Calculated properties

Crystal, Symmetry, Case, Functional, Remark, Result
HfTiW14, Cmmm, "neutral W vacancy (site 3 of 6), 32-atom cell, from the pure elements", DFT (r2SCAN), -, formation energy E_f 3.3 eV
InAgZr₂, I4/mmm, "neutral silver vacancy, relative to the pure elements, supercell of 32 atoms", PET-OMat-S (machine-learned potential), -, formation energy E_f 1.6 eV
La4RuIr, Cmmm, "(100) surface, 4.7 Å film", r2SCAN+SOC, -, calculated VBM–CBM gap 0.0 eV
VCr2AlB4, Pmmm, "neutral Al vacancy, 32-atom cell", DFT-PBEsol, -, electronic DOS in a window of about ±0.4 eV centered on the Fermi energy 0.500 states/eV per atom
Fe3Pt2Pd3, P-4m2, "Zn substituting for Pt (next to 4 Fe and 8 Pd), 25% Zn", DFT-PBEsol, -, electronic DOS in a window of about ±0.4 eV centered on the Fermi energy 0.878 states/eV per atom; spin polarization near the Fermi level -52.75 %; total magnetic moment per cell 20.31 μ_B; highest spin moment of any atom 2.961 μ_B
FeRuBa₂O₆, Fm3̄m, -, DFT-PBEsol, not the ground state; doubtful, electronic DOS in a window of about ±0.4 eV centered on the Fermi energy 0.561 states/eV per atom; spin polarization near the Fermi level 43.35 %
AlNaP₂Se₆, C2, "2D sheet, 1-layer", r2SCAN+D3(BJ), -, ΔHf -0.5 eV/atom
Co₂Fe, P4/mmm, "neutral cobalt vacancy (next to 4 Co and 4 Fe), 24-atom simulation cell", PBEsol+DMFT, -, maximum PM-phase persistent d-shell moment 2.478 μ_B; largest unscreened (instantaneous) d-shell local moment 2.734 μ_B
InFe₂Ba₃O₉, P3̄m1, "neutral barium vacancy (site 1 of 2), 30-atom simulation cell", MS-B86bl, -, electronic DOS in a window of about ±0.4 eV centered on the Fermi energy 0.218 states/eV per atom; spin polarization near the Fermi level -21.93 %; total magnetic moment per cell 14.29 μ_B; highest spin moment of any atom 2.897 μ_B
Cd₂Ge₂P₃As, C2, -, DFT-PBEsol, -, shear sound speed (polycrystalline) 2.667 km/s; Debye temperature derived from elastic moduli 312.1 K
Ga₄BP₄Sb, R3m, "(112̄0)-oriented surface, 3.8 Å thick layer", hybrid DFT (HSE06), doubtful: it includes the strain energy of another functional's geometry, γ_surf 0.3 J/m2
Sn₇In₂, P3̄1m, "(101̄0)-oriented surface, 19.7 Å thick layer", DFT (r2SCAN), doubtful: this method may have relaxed the cell to another structure than the given one, γ_surf 0.3 J/m2
Sc₄Y₂AsS₅, P1, -, DFT-PBEsol, -, V/N 19 A^3/atom
GaIn₄PAs₄, Cm, "(010)-oriented surface, 4.2 Å thick layer", HISS, doubtful: it includes the strain energy of another functional's geometry, γ_surf 0.5 J/m2
NaAlH4, I41/a, "neutral H vacancy, 60-atom cell, from the pure elements", DFT-PBEsol, -, formation energy E_f 1.4 eV
Mg₁₇Ba₂, R3̄m, "neutral barium vacancy, Ba-rich case, periodic cell with 38 atoms", MACE-MPA-0 (machine-learned potential), -, formation energy E_f 2.5 eV
Ni₃PtGe₄, Pm, -, hybrid DFT (HSE06), -, B0 155 GPa
orthorhombic CuSrO₂, -, "silver-for-strontium substitution, 1/8 substitution", DFT (r2SCAN), -, electronic DOS in a window of about ±0.4 eV centered on the Fermi energy 0.165 states/eV per atom
NiCoSi, Pnma, -, DFT-PBEsol, -, Debye temperature derived from elastic moduli 532.0 K
NbTiGe, I4/mmm, "tin-for-niobium substitution, 1/10 substitution", hybrid DFT (HSE06), -, ΔE_sub 1.7 eV
In₂SeS, Pmn2₁, "(110)-oriented surface, 7.6 Å thick layer", HSE12, -, calculated VBM–CBM gap 1.7 eV
TlLiKSb, R3m, "(112̄0)-oriented surface, 7.1 Å thick layer", HSE12, -, calculated lowest direct band-gap energy E_dir 1.018 eV
CrCu₂S₄, P4̄2m, "2D sheet, 1-layer", r2SCAN+rVV10, -, conduction band minimum below the vacuum level 5.1 eV
caesium manganese bromide, P6₃/mmc, -, r2SCAN+rVV10, not the ground state, calculated width of the largest electronic gap close to EF 2.259 eV; calculated occupied-unoccupied gap 2.259 eV